CuHgSBr in Pmn2_1, orthorhombic by HSE06 hybrid DFT → calculated band gap 0.3 eV
rock-salt yttrium monoarsenide in Fm-3m, cubic by r2SCAN meta-GGA → calculated band gap 0.0 eV